First-principles data

[ωB97X-D3(BJ)] gaseous CrF5⁻, triplet, anion of: chromium pentafluoride: smallest chromium–fluorine internuclear separation (central atom to ligand) = 1.734 Å, longest center-to-ligand Cr–F distance = 1.833 Å, smallest F–Cr–F bond angle = 90 deg, maximum bond angle θ(F-Cr-F) = 180 deg